germanium (100)-(2×1) surface, dimer dangling bonds each saturated by one H, reaction Ge-H* + ZnEt2 → Ge-Et* + ZnHEt (ligand's swap with surface hydrogen), 1.28 nm² supercell by ωB97M-V//r2SCAN+rVV10 (remark: not checked against measurements) => E_a (relative to the adsorbed state) 1.68 eV, apparent barrier referenced to separated reactants 1.07 eV, activation energy of the reverse reaction starting from the adsorbed products 1.84 eV, effective energy barrier including the desorption step (largest climb from any state to any later state) 1.68 eV
clean Rh(111) surface, band of the symmetric N-H stretch of NH2 bonded to two Rh (2 modes per cell) at the reacting site after the step N2H4 → NH2* + NH2* (N2H4 dissociates at its N-N bond), 1.0 nm² surface cell by DFT-PBEsol (remark: not checked against measurements; the product may have lower forms) => per-cell infrared absorption intensity for light polarized normal to the surface 3.5 km/mol
gas-phase dissociation Hf(OMe)4(NMe3)⁺ (in loosely held pieces) → Hf(OMe)4⁺ + NMe3 by ωB97M-V//ωB97X-D3(BJ) (remark: not checked against measurements) => ΔE_diss(0 K) 2.17 eV
NH₃ adsorbed on the MeCp-precovered Ir(211) surface (1.6 MeCp/nm²), supercell area of 1.82 nm² by rev-vdW-DF2 => net Bader charge of the adsorbate 0.19 e, change in work function due to adsorption -0.31 eV, ω_max of the adsorbate (harmonic) 3435 cm-1
the aqueous cleavage of the Si-Cl bond of Si(SiH3)3-Cl (a cluster model of silicon after a halogen's etch) by acid hydrolysis with H3O⁺, 2 further explicit waters, etchant at 1 mol/L, associative path by PBE0-D3(BJ)/SMD//B3LYP-D4 (remark: this method missed its lab check; rough, as its top isn't a saddle; probably too high, as the hydronium must stay beside the bond) => activation free energy at 25 °C (largest rise from the reactants or any earlier minimum) 84.2 kJ/mol, log₁₀(k_TST/s⁻¹) per bond (25 °C, [etchant] = 1 M) -2.0
hafnium zirconate (HfZrO₄) [Pc], defect pair of a F-for-O substitution and a C-for-O substitution (FO–CO), polar orthorhombic phase, Hf and Zr in alternate (001) planes, charge 0, spin 1/2, on the O site with 1 Hf and 2 Zr at a mean 2.11 Å and the O site with 2 Hf and 2 Zr at a mean 2.19 Å, about C1 symmetry, nucleus: O with 2 Hf at 2.12 to 2.23 Å and 2 Zr at 2.15 to 2.27 Å, 2.55 Å from the atom with the most spin by DD-PBE0 on HSE06 geometries (remark: this charge is never the stable one) => Fermi contact hyperfine coupling a_iso of ¹⁷O -22.1 MHz, ¹⁷O anisotropic HFCC A_aniso (A∥ = A_iso + 2A_aniso) -8.56 MHz, quadrupolar coupling constant χ of oxygen-17 -1.12 MHz, spin density integrated over the atom's Voronoi cell 0.056 electrons
oxygen vacancy near the a-HfO₂/a-SiO₂ interface, 1.3 Å into the amorphous HfO2 from interface 2, total charge 0, reaction: the O vacancy + H2 → 2 H on its cations by DFT-HSE06 (remark: one path at one site in one model; not checked against measurements) => forward reaction barrier 0.17 eV, back-reaction barrier, E_b,rev 2.36 eV, energy of the final state relative to the initial state -2.19 eV
a-GaZnO (Ga:Zn = 5:1), Ga atom (bonded to 4 O; 3.38 Å from the defect) at an O vacancy (charge +2; the missing O was bonded to 3 Ga; nearest metals Ga at 1.7 Å, Ga at 2.4 Å, Ga at 2.7 Å, Ga at 2.9 Å and Ga at 3.2 Å) by HSE06 on r2SCAN geometries (remark: such values missed their lab check; a learned potential made the glass) => ⁷¹Ga quadrupolar coupling constant C_Q 14.2 MHz
diamond(100)-2×1 with two H per dimer (one per atom) and an adsorbed HF coverage of 4.0 nm⁻², 1.01 nm² supercell by r2SCAN+rVV10 (remark: a rebuilt layer, which a real surface needn't reach) => initial mean Bader charge of surface C later bonded to 1 added H 0.01 e, Q_Bader (mean, after modification) of surface C bonded to 1 added H 0.03 e, mean d(C–C) of intact back bonds, pre-modification, surface C receiving 1 added H 1.538 Å, ⟨d(C–C)⟩ of the intact back bonds after modification for surface C bonded to 1 of the added H atoms 1.530 Å
molybdenite (molybdenum(IV) sulfide) [P6₃/mmc], defect pair of a Se-for-S substitution and a F-for-S substitution (SeS–FS), 2H polytype, at the measured lattice, charge +1, atom: Mo with 1 F at 2.21 Å, 4 S at 2.38 to 2.39 Å and 1 Se at 2.51 Å, 2.2 Å from the defect by r2SCAN ΔSCF (remark: such values missed their lab check, which had only other elements) => ΔE_B(Mo 3d) relative to the perfect crystal 0.61 eV, initial-state contribution to the Mo 3d core-level shift relative to the perfect crystal 0.69 eV, ΔE_B(Mo 3d) due to final-state effects (vs. the pristine host) -0.08 eV
α-Al2O3 [R-3c], interstitial Ru, charge +3, spin 1/2, about C1 symmetry, nucleus: Al with 6 O at 1.85 to 1.99 Å, 3.37 Å from the atom with the most spin, the higher in isotropic coupling's size of 2 such by r2SCAN on HSE06 geometries => spin density integrated over the atom's Voronoi cell 0.004 electrons
Si₄₀O₄₀N₁₈C₁₀H₁₄ model of amorphous SiOCN with 11 at.% hydrogen, reaction Si-C + HCl → Si-Cl + H-C of one molecule with one Si-C bond, at one 1.98 Å bond picked for a low product, with the attacked Si bonded to 2 O, 1 N and 1 C, and the leaving C to 2 H and 2 Si at angles of 97°, 109° and 140° to the bond, at the transition state by r2SCAN+rVV10 (remark: the glass is a bond-switching model; other bonds change too) => partial charge of the attacked silicon from Bader analysis 3.00 e, net atomic charge of the leaving C from Bader analysis -1.17 e, Bader charge on the Cl atom of the molecule -0.55 e, net Bader charge on the transferring H 0.33 e
amorphous In-Zn oxide (In:Zn = 5:1), O atom (bonded to 3 In and 1 Zn; 2.93 Å from the defect) at an O vacancy holding two H (charge +2; as one H on metal and a hydroxyl; the missing O was bonded to 3 In; nearest metals In at 2.0 Å, In at 2.3 Å, In at 2.7 Å, Zn at 2.8 Å and In at 3.5 Å) by HSE06 on r2SCAN geometries (remark: such values missed their lab check; a learned potential made the glass) => ¹⁷O quadrupolar coupling constant C_Q 1.35 MHz
interstitial O near the a-HfO₂/a-InGa₃Zn₂O₈ interface, 3.1 Å deep in the a-HfO₂ layer measured from interface 1, with bonds to 1 Hf and 2 O when charged +2, and to 4 Hf when charged -2 by TASK (remark: one site in one model; shallow levels aren't counted; includes a wider rearrangement of the stack; the defect moves or rebonds away from this site; its depth differs with its charge) => stable charge state at the a-InGa₃Zn₂O₈ VBM 2 e, stable charge state at the CBM of amorphous InGa₃Zn₂O₈ -2 e
the aqueous cleavage of the Si-O bond of SiH(GeH3)2-OH (a cluster model of SiGe) by HF2⁻, 3 further explicit waters, etchant at 1 mol/L, associative path by r2SCAN-D4/SMD//B3LYP-D4 (remark: this method missed its lab check) => ΔG of the reactant complex vs. separated reactants (25 °C) 14.1 kJ/mol, first transition-state free energy referenced to the reactants at infinite separation (silicon–fluorine bond formation, 25 °C) 46.5 kJ/mol, Gibbs energy of the addition intermediate at 25 °C measured from the isolated reactants 33.5 kJ/mol, relative Gibbs energy of TS2 at 25 °C (Si-O cleavage and 2 H transfers, separated reactants set to zero) 40.3 kJ/mol, ΔG_PC relative to isolated reactants (T = 25 °C) 3.3 kJ/mol
third intermediate in the aqueous cleavage of the Si-O bond of SiF3-OSiH3 (a cluster model of SiO2) by acid hydrolysis with H3O⁺, 6 further explicit waters, etchant at 1 mol/L, associative path; at this point: adduct by B3LYP-D4/C-PCM => Si–O_LG distance (LG: leaving group) 1.874 Å
CH2CH2OH adsorbed on Ru(0001) precovered with 2.9 CH2CHCH2 per nm², 1.02 nm² cell by rev-vdW-DF2 => shortest adsorbate-to-substrate C–Ru bond distance 2.17 Å, shortest adsorbate-to-substrate O–Ru bond distance 2.28 Å, maximum C-H bond length within the adsorbate 1.14 Å, length of the C–C bond in the adsorbed state 1.52 Å, C-O bond length of the adsorbed species 1.45 Å, O-H bond length of the adsorbed species 0.99 Å
short-circuited Cr(111)/ZrO₂(111)/Cr(111) capacitor with the film in the ferroelectric Pca2_1 phase, 6 cation layers thick, bcc Cr strained to match the film, single domain with abrupt interfaces, polarization relative to cubic fluorite by RPBE on r2SCAN+rVV10 geometries (remark: not checked against measurements; the electrode is strained by up to 6.5%; an electrode reconstructed; sensitive to spin) => out-of-plane electric field in the film (negative when opposite to the polarization) 2.3 MV/cm
clean (-111) face of HfO₂ in the monoclinic phase, Cl atom (bonded to Si; one of 3 alike) of intact adsorbed Si2Cl6, 0.76 nm⁻² coverage by HSE06 ΔSCF on r2SCAN+rVV10 geometries (remark: its lab check passed, but had no case like this; at best metastable, as a reacted form is lower) => Cl 2p3/2 binding energy (referenced to the vacuum level of the adsorbate-free surface, calibrated to one measured line) 204.77 eV
gaseous SiF2I2, name: difluorodiiodosilane by G0W0@ωB97X-D3(BJ)//ωB97X-D3(BJ) (remark: not checked against measurements) => binding energy of occupied level 12 counted down from the HOMO, degenerate levels counted once 21.8 eV, binding energy of occupied level 13 counted down from the HOMO, degenerate levels counted once 22.6 eV, binding energy of occupied level 14 counted down from the HOMO, degenerate levels counted once 38.0 eV
cubic tantalum(IV) carbide (TaC) [Fm-3m], vacancy-mediated migration of Bi, on the Ta sublattice, in a pair with one Ta vacancy by DFT-r2SCAN (remark: not checked against measurements; a saddle isn't fully relaxed; activation energies built on it missed their lab check) => migration energy for three-dimensional diffusion 4.92 eV, peak energy of the highest impurity–vacancy exchange step, measured from the most strongly bound impurity–vacancy pair 2.56 eV
initially bare amorphous InGaZnO₄, with O replaced by 2 F at 3.4 per nm², recoil ejection of ZnF from the surface, kick along the outward normal to the group ZnF as a whole with ligands that it shared with its neighbours, which has 2 Zn-O, 2 Zn-F and 1 F-Ga bonds to the surface and whose Zn lies 1.20 Å below the highest atom, 1.16 nm² cell at 0 K by r2SCAN molecular dynamics (remark: not checked against measurements; may be off, as the trajectory didn't conserve energy well; a learned potential made the glass) => estimated outward kinetic energy of the ejected ZnF₂ after a recoil of 7.585 eV 0.29 eV
amorphous In-Ga-Zn-O (In:Ga:Zn = 1:1:2), Zn atom (bonded to 4 O at 1.82 to 2.08 Å), melt-quench model no. 8, without defects by HSE06 on r2SCAN geometries (remark: such values missed their lab check; a learned potential made the glass) => ⁶⁷Zn NQCC (C_Q) -25.8 MHz
amorphous In-Ga-Zn-O (In:Ga:Zn = 2:1:1), O atom (neighbours In at 2.07 Å (which has 4 O), In at 2.16 Å (5 O), In at 2.20 Å (5 O), In at 2.30 Å (4 O); 2.46 Å from the defect) at an O vacancy holding two H (charge 0; as two H on metals; the missing O was bonded to 3 In; nearest metals In at 1.9 Å, In at 2.1 Å, In at 2.3 Å, In at 3.1 Å and Ga at 3.4 Å) by DFT-r2SCAN (remark: such values missed their lab check; a learned potential made the glass) => ¹⁷O quadrupolar coupling constant C_Q -1.72 MHz, electric field gradient asymmetry parameter 0.82
amorphous In-Ga oxide (In:Ga = 1:2), In atom (with a share of the trapped electrons; neighbours O at 2.15, 2.21, 2.22 and 2.33 Å; nearest metal Ga at 2.58 Å; 1.54 Å from the defect) at an O vacancy with one H 3.6 Å away (charge -1; as H on metal; the missing O was bonded to 1 In and 2 Ga; the metals nearest to the vacant site are In at 1.5 Å, Ga at 1.7 Å, In at 2.5 Å, Ga at 3.0 Å and Ga at 3.3 Å) by HSE06 on r2SCAN geometries (remark: such values missed their lab check, which had only other elements; a learned potential made the glass; metals trap two of the electrons, and in HSE06 such forms are almost never as stable as charge +1; the sign means little, as η is near 1) => ¹¹⁵In nuclear quadrupole coupling constant (C_Q) -312 MHz, electric field gradient asymmetry parameter 0.91
amorphous In-Ga-Zn-O (In:Ga:Zn = 1:3:2), Ga atom (bonded to 5 O; to 4 O without the defect; 2.92 Å from the defect) at an O vacancy (charge +2; the missing O was bonded to 2 Ga and 1 Zn; nearest metals Ga at 2.0 Å, Zn at 2.2 Å, Ga at 2.2 Å, Ga at 2.9 Å and Ga at 2.9 Å) by HSE06 on r2SCAN geometries (remark: such values missed their lab check; a learned potential made the glass) => ⁷¹Ga quadrupolar coupling constant C_Q -21.8 MHz
interstitial H in amorphous In-Zn-O with an In/Zn atomic ratio of 1/2, 156-atom supercell, sample 2 by HSE06 + transition-state theory with r2SCAN prefactors (remark: a learned potential made the glass; the activation energy is too high, to judge by measurements; corrected for the glass's own relaxation) => common logarithm of the pre-exponential diffusion constant D₀ in cm² s⁻¹, charge state +1, 100 to 400 °C -1.1
amorphous In-Ga-Zn-O (In:Ga:Zn = 3:1:1), In atom (with a share of the trapped electrons; neighbours O at 2.14, 2.15, 2.16 and 2.25 Å; nearest metal Zn at 2.55 Å; 2.93 Å from the defect) at interstitial H (charge -1; as a hydroxyl; nearest metals Ga at 2.5 Å, In at 2.7 Å, Ga at 2.7 Å, In at 2.9 Å and Ga at 3.1 Å) by LAK ΔSCF on r2SCAN geometries (remark: not checked against measurements; a learned potential made the glass; it may ionize in a larger cell; metals trap two of the electrons, and in HSE06 such forms are almost never as stable as charge +1; includes a lasting rearrangement of the glass; without the cell's charged background, about 0.2 eV higher per unit of positive charge) => In 3d XPS binding energy shift vs. the mean over In atoms in the defect-free film -0.53 eV
YAl3N4 [Cm], Cd on Al's site, an ordered alloy, on the 2a site with 4 N neighbours at a mean 1.96 Å by DD-RSH-CAM (remark: a lower state may be missing; this method missed its lab check on levels) => emission linewidth at 300 K for electron capture by the 0 charge state 0.53 eV
a-GaZnO (Ga:Zn = 1:1), Zn atom (bonded to 4 O; 3.24 Å from the defect) at interstitial H (charge -1; as a hydroxyl; nearest metals Zn at 2.4 Å, Zn at 2.4 Å, Zn at 2.5 Å, Zn at 2.6 Å and Ga at 2.7 Å) by HSE06 on r2SCAN geometries (remark: such values missed their lab check; a learned potential made the glass; metals trap two of the electrons; includes a lasting rearrangement of the glass) => ⁶⁷Zn NQCC (C_Q) -15.8 MHz
Si0.5Ge0.5(100)-(2×1), with one H on each dimer atom, etch step (*Si)2(*SiH)GeH → the surface without it + GeH2(g) (GeH2 leaving, with its neighbour's H), at the Ge that starts bonded to H at 1.54, Si at 2.40, Si at 2.41 and Si at 2.44 Å, whose 2.41 Å bond breaks, whose 2.40 Å bond breaks, whose 2.44 Å bond breaks, 1.22 nm² cell by r2SCAN+rVV10 (remark: one random arrangement of the alloy; the saddle covers only part of the step) => Ge-H distance at the transition state (a bond that the reaction forms) 1.95 Å, scissile Si–H bond length in the transition structure 1.57 Å, Ge-Si distance at the transition state (a bond that the reaction breaks, shortest of 3) 2.39 Å, Ge-Si distance at the transition state (a bond that the reaction breaks, longest of 3) 3.06 Å, lower bound on the wavenumber of the unstable (imaginary) mode at the TS 356 cm-1
shorted MIM capacitor with a wurtzite GaN(0001) layer and SrNbO₃(001) electrodes (SrO termination), 8-cation-plane slab, perovskite SrNbO₃ (cubic phase) strained in plane to fit the ferroelectric, abrupt interfaces, no domain walls by r2SCAN+rVV10 (remark: not checked against measurements; an electrode reconstructed; carriers spilled into the film in r2SCAN+rVV10, so barriers and fields reflect a pinned band edge, not the interface) => polarisation perpendicular to the film for its central atomic structure at E = 0, relative to the h-BN-like layered phase 126.0 μC/cm², electric displacement D at the film center 118.0 μC/cm²